Computed values

Compound	System	Functional	Remark	d_min(Cu–Cu) [angstrom]	Largest bonded Cu–Cu distance [angstrom]	Interatomic distance of the Cu-F bond (substrate to adsorbate) [angstrom]
clean (111) surface of copper	surface Cu atom (bonded to 9 Cu, and to F of the adsorbate; level with the adsorbate-free surface's top heavy atom; one of 6 alike) beside reacted XeF2 (split into Xe (with no bond to the surface) and 2 × F (on Cu)), coverage 1.14 per nm²	r2SCAN+rVV10	other products may be lower	2.46	2.65	2.05